gaseous FeH(CO)3, name: tricarbonylhydridoiron by binary-encounter-Bethe (BEB) theory on Hartree-Fock orbitals with an ωB97M-V threshold (remark: not checked against measurements; Hartree-Fock's electronic state may differ from DFT's) => Maxwellian EII rate coefficient at kT_e = 2 eV 2.4e-16 m³/s, Maxwellian EII rate coefficient at kT_e = 3 eV 1.6e-15 m³/s, Maxwellian EII rate coefficient at kT_e = 5 eV 9.7e-15 m³/s, Maxwellian EII rate coefficient at kT_e = 10 eV 5.6e-14 m³/s
gaseous Ni(C2Me2)(CO)2, name: (2-butyne)dicarbonylnickel by binary-encounter-Bethe (BEB) theory on Hartree-Fock orbitals with an ωB97M-V threshold (remark: not checked against measurements; its ionization threshold is unsure; Hartree-Fock's electronic state may differ from DFT's) => Maxwellian EII rate coefficient at kT_e = 2 eV 4.9e-16 m³/s, Maxwellian EII rate coefficient at kT_e = 3 eV 3.2e-15 m³/s, Maxwellian EII rate coefficient at kT_e = 5 eV 1.9e-14 m³/s, Maxwellian EII rate coefficient at kT_e = 10 eV 1e-13 m³/s
gaseous Mo(CO)3, name: tricarbonylmolybdenum by binary-encounter-Bethe (BEB) theory on Hartree-Fock orbitals with an ωB97M-V threshold (remark: not checked against measurements; Hartree-Fock's electronic state may differ from DFT's) => Maxwellian EII rate coefficient at kT_e = 2 eV 8.8e-16 m³/s, Maxwellian EII rate coefficient at kT_e = 3 eV 4.8e-15 m³/s, Maxwellian EII rate coefficient at kT_e = 5 eV 2.3e-14 m³/s, Maxwellian EII rate coefficient at kT_e = 10 eV 1e-13 m³/s
gaseous SiF(NH3), name: amminefluorosilicon by binary-encounter-Bethe (BEB) theory on Hartree-Fock orbitals with an ωB97M-V threshold (remark: not checked against measurements) => Maxwellian EII rate coefficient at kT_e = 2 eV 1.7e-15 m³/s, Maxwellian EII rate coefficient at kT_e = 3 eV 6.5e-15 m³/s, Maxwellian EII rate coefficient at kT_e = 5 eV 2.3e-14 m³/s, Maxwellian EII rate coefficient at kT_e = 10 eV 7.6e-14 m³/s
gaseous NbBr, name: niobium monobromide by binary-encounter-Bethe (BEB) theory on Hartree-Fock orbitals with an ωB97M-V threshold (remark: not checked against measurements; Hartree-Fock's electronic state may differ from DFT's) => Maxwellian EII rate coefficient at kT_e = 2 eV 9.7e-16 m³/s, Maxwellian EII rate coefficient at kT_e = 3 eV 5.5e-15 m³/s, Maxwellian EII rate coefficient at kT_e = 5 eV 2.6e-14 m³/s, Maxwellian EII rate coefficient at kT_e = 10 eV 9.9e-14 m³/s
gaseous BN, name: boron mononitride by binary-encounter-Bethe (BEB) theory on Hartree-Fock orbitals with an ωB97M-V threshold (remark: not checked against measurements) => Maxwellian EII rate coefficient at kT_e = 2 eV 5.2e-17 m³/s, Maxwellian EII rate coefficient at kT_e = 3 eV 5.4e-16 m³/s, Maxwellian EII rate coefficient at kT_e = 5 eV 4.1e-15 m³/s, Maxwellian EII rate coefficient at kT_e = 10 eV 2.3e-14 m³/s
gaseous CHF2O, name: difluoromethoxy radical by binary-encounter-Bethe (BEB) theory on Hartree-Fock orbitals with an ωB97M-V threshold (remark: not checked against measurements) => Maxwellian EII rate coefficient at kT_e = 2 eV 8.8e-18 m³/s, Maxwellian EII rate coefficient at kT_e = 3 eV 1.5e-16 m³/s, Maxwellian EII rate coefficient at kT_e = 5 eV 1.9e-15 m³/s, Maxwellian EII rate coefficient at kT_e = 10 eV 1.7e-14 m³/s
gaseous TeMe, name: methyltellurium by binary-encounter-Bethe (BEB) theory on Hartree-Fock orbitals with an ωB97M-V threshold (remark: not checked against measurements) => Maxwellian EII rate coefficient at kT_e = 2 eV 7.1e-16 m³/s, Maxwellian EII rate coefficient at kT_e = 3 eV 4.1e-15 m³/s, Maxwellian EII rate coefficient at kT_e = 5 eV 2e-14 m³/s, Maxwellian EII rate coefficient at kT_e = 10 eV 7.9e-14 m³/s
gaseous ZnCl2(NMe3), name: dichloro(trimethylamine)zinc by binary-encounter-Bethe (BEB) theory on Hartree-Fock orbitals with an ωB97M-V threshold (remark: not checked against measurements) => Maxwellian EII rate coefficient at kT_e = 2 eV 4.4e-16 m³/s, Maxwellian EII rate coefficient at kT_e = 3 eV 3.7e-15 m³/s, Maxwellian EII rate coefficient at kT_e = 5 eV 2.4e-14 m³/s, Maxwellian EII rate coefficient at kT_e = 10 eV 1.3e-13 m³/s
gaseous Ru(O2CH)3, name: tris(formato)ruthenium by binary-encounter-Bethe (BEB) theory on Hartree-Fock orbitals with an ωB97M-V threshold (remark: not checked against measurements; its ionization threshold is unsure; Hartree-Fock's electronic state may differ from DFT's) => Maxwellian EII rate coefficient at kT_e = 2 eV 1.8e-16 m³/s, Maxwellian EII rate coefficient at kT_e = 3 eV 1.7e-15 m³/s, Maxwellian EII rate coefficient at kT_e = 5 eV 1.3e-14 m³/s, Maxwellian EII rate coefficient at kT_e = 10 eV 8.6e-14 m³/s
gaseous Hdmamp, name: 1-dimethylamino-2-methyl-2-propanol by binary-encounter-Bethe (BEB) theory on Hartree-Fock orbitals with an ωB97M-V threshold (remark: not checked against measurements) => Maxwellian EII rate coefficient at kT_e = 2 eV 3.7e-16 m³/s, Maxwellian EII rate coefficient at kT_e = 3 eV 2.9e-15 m³/s, Maxwellian EII rate coefficient at kT_e = 5 eV 2e-14 m³/s, Maxwellian EII rate coefficient at kT_e = 10 eV 1.2e-13 m³/s
gaseous BCl2(OiPr), name: dichloro(isopropoxy)borane by binary-encounter-Bethe (BEB) theory on Hartree-Fock orbitals with an ωB97M-V threshold (remark: not checked against measurements) => Maxwellian EII rate coefficient at kT_e = 2 eV 1.7e-16 m³/s, Maxwellian EII rate coefficient at kT_e = 3 eV 1.9e-15 m³/s, Maxwellian EII rate coefficient at kT_e = 5 eV 1.6e-14 m³/s, Maxwellian EII rate coefficient at kT_e = 10 eV 9.7e-14 m³/s